DFT results

* ZrS (zirconium monosulfide) in P6$_{3}$/mmc, no. 194: PBEsol (remark: without LO-TO splitting) maximum zone-center phonon frequency (no LO-TO splitting) 342 1/cm
* Mo2Re2ZnAl in Cm: PBEsol density of states N(E) averaged over approximately E$_{F}$ ± 0.2 eV 0.555 states/eV per atom